Calculated properties

We ran PBEsol on In3GaAs2N2 (Pm, no. 6) and found that its N–neighbour distance averaged over the 4 closest atoms is 2.157 Å and its As–neighbour distance averaged over the 4 closest atoms is 2.563 Å.